We ran r2SCAN+rVV10 on monoclinic BiNbO5 (P2_1/m, no. 11) and found that its density is 7.17 g/cm³, its energy above competing phases is 51 meV/atom and its cohesive energy is 5.34 eV/atom. We ran r2SCAN on triclinic As5Ba3LaW (P-1, no. 2) and found that its energy of formation is -1.16 eV per atom. When cubic FeTi (Pm-3m, no. 221) is calculated with r2SCAN, the shear modulus is 117 GPa and the Young's modulus is 295 GPa. We ran r2SCAN+rVV10 on monoclinic GaPtTaTe5 (C2/m, no. 12) and found that its energy of formation is -0.40 eV per atom.